DFT results

Task: estimate the RPBE result for the neutral Al vacancy (next to 6 Al and 6 Ni) in trigonal intermetallic TiNi$_2$Al$_3$ (P$\bar{3}$m1, #164) (24-atom cell, from the pure elements) (remark: doubtful: it includes the strain energy of another functional's geometry).
Answer: formation energy 1.67 eV

Q: What does PET-OMAD-S+D3(BJ) (machine-learned potential) give for rhombohedral yttrium aluminum indium nitride Y$_2$Al$_5$InN$_8$ (R$\bar{3}$m, #166)?
A: The formation energy is -1.24 eV per atom.